Calculated properties

* CuAu-ordered Ga$_{2}$PAs (P$\bar{4}$m2, No. 115): GGA-PBE mass density 4.581 g/cm^3, average nearest-neighbor distance ⟨d$_{NN}$⟩ 2.421 angstrom, lattice parameter along the a axis 3.977 angstrom, length of lattice vector c 5.624 angstrom, average Ga-site bond length (4 nearest neighbors) 2.436 angstrom
* orthorhombic Nb$_{3}$CN$_{2}$ (Pmmn, No. 59), under biaxial strain of -3% in the (001) plane: GGA-PBE lattice parameter along the a axis 3.045 angstrom, unit-cell parameter b 4.296 angstrom, length of lattice vector c 9.754 angstrom, mass density 8.297 g/cm^3, average nearest-neighbor distance ⟨d$_{NN}$⟩ 2.153 angstrom, shortest C–neighbor distance in the first coordination shell 2.149 angstrom